Calculated properties

compound & symmetry & method & formation energy [eV per atom] \\
\hline
B$_6$PbS$_{12}$Sr$_2$ & #9 & r²SCAN & -0.9 \\
Co$_2$NpPa & #17 & r²SCAN & -0.1 \\